First-principles data

formula	space group	functional	volume per atom [Å3/atom]
Cu<sub>2</sub>HgTiSSe<sub>3</sub>	Cm, No. 8	LDA	21.4
rocksalt barium oxide	Fm-3m, No. 225	LC-ωPBE	21.0